Formula; Space group; System; Functional; Remark; Result; measured
ordered LiLuPdSi0.5Ge0.5; R3m; 2 + 2 superlattice; TPSS; doubtful: it includes the strain energy of another functional's geometry; formation energy -0.75 eV/atom; -
Mg2NiAl; P63/mmc; -; MACE-MPA-0 (machine-learned potential); -; volume 16.8 Å³/atom; -
GaMgTi; P63/mmc; -; SOGGA; -; formation energy -0.20 eV/atom; -
Ga2Mg2S5; -; 2D sheet, two layers, parallel, S over Ga; rVV10; -; electron affinity 4.61 eV; -
AuAgRb2C4; P-4m2; 2 + 2 superlattice; HSE; -; electron effective mass 0.41 m_e; -
ordered InAs0.5P0.5; Cm; -; B3PW91; -; computed band gap 1.12 eV; -
Al3CuRh4; Pmmm; -; LDA; -; computed band gap 0.00 eV; -
CuCoLaSi2; P4/nmm; -; GGA-PBEsol; -; formation energy -0.67 eV/atom; -
FeZr6Se2; P-62m; -; r2SCAN+rVV10; -; formation energy -0.73 eV/atom; -
W6MoNb; Pmmn; 2 + 2 superlattice; r²SCAN; -; "density 16.65 g/cm³; mean distance to the nearest neighbour 2.746 Å; lattice constant a 4.499 Å; lattice constant b 8.999 Å; lattice constant c 6.363 Å; mean distance from Nb to its 8 nearest neighbours 2.765 Å"; -
NiCoMo2; Pmm2; -; HSE; -; density of states within about 0.4 eV of the Fermi level 0.583 states/eV per atom; -
TaSi2; I4/mmm; -; r²SCAN; -; "density 9.035 g/cm³; mean distance to the nearest neighbour 2.675 Å; lattice constant a 3.269 Å; lattice constant c 8.155 Å; mean distance from Ta to its 10 nearest neighbours 2.692 Å"; TaSi2 (C40, P6222): density 9140 kg/m³, or 9.14 g/cm³
BiK2RbCs3As; P3m1; 2 + 2 superlattice; PET-OMAD-S (machine-learned potential); -; formation energy -0.34 eV/atom; -
MoCrGe2O4; R-3m; 1 + 1 superlattice; GGA-PBEsol; -; magnetic moment 0.36 μB/atom; -
ordered K0.5Na0.5YbSe2; P-3m1; 2 + 2 superlattice; HSE; -; "density 5.657 g/cm³; mean distance to the nearest neighbour 2.911 Å; lattice constant a 4.077 Å; lattice constant c 29.53 Å; mean distance from Na to its 6 nearest neighbours 3.072 Å; mean distance from K to its 6 nearest neighbours 3.289 Å"; -
Fe7ZrHf; Cm; 1 + 1 superlattice; GGA-PBEsol; -; magnetic moment 1.45 μB/atom; -